Calculated properties

polar orthorhombic HfO2 in Pca21, #29, Ta replacing Hf (TaHf), charge -1, spin 1, about C1 symmetry, nucleus: O with 3 Hf at 2.03 to 2.14 Å, 3.54 Å from the atom with the most spin by r2SCAN on HSE06 geometries (remark: the electron may be partly the host's own) -> ¹⁷O C_Q 1.54 MHz, Voronoi spin population of the atom 0.024 electrons